compound & case & functional & remark & core-level Ru 3d5/2 binding-energy shift (relative to the substrate's own line) [eV] & initial-state part of the Ru 3d5/2 shift (relative to the substrate's own line) [eV] & final-state (screening) part of the Ru 3d5/2 shift (relative to the substrate's own line) [eV] \\
\hline
bare RuAl (110) substrate & surface Ru atom (bonded to 6 Al and 4 Ru, and to Cl of the adsorbate; 0.2 Å above the adsorbate-free surface's top heavy atom; one of 4 alike) beside intact adsorbed MoCl5, at a coverage of 1.00/nm² & r2SCAN ΔSCF on r2SCAN+rVV10 geometries & its lab check passed, but had no case like this; at best metastable, as a reacted form is lower & 0.30 & 0.45 & -0.15 \\